Calculated properties

Calculations on a Te–vacancy defect pair (Te_P–V_Ga) in 3C-GaP (charge +1, spin 3/2, about C3v symmetry, nucleus: P with 4 Ga at 2.36 Å, 3.79 Å from the atom with the most spin, mean of 6 alike) with HSE06 (remark: the ground state is unsure; the isotropic part lacks core polarization) yield a principal ³¹P hyperfine value (smallest in size) of 4.36 MHz, a principal ³¹P hyperfine value (middle in size) of 4.66 MHz and a principal ³¹P hyperfine value (largest in size) of 23.4 MHz.